Within DFT-PBE, Hg5SSe4 (R3m) is found to have a V/N of 30.3 A^3/atom.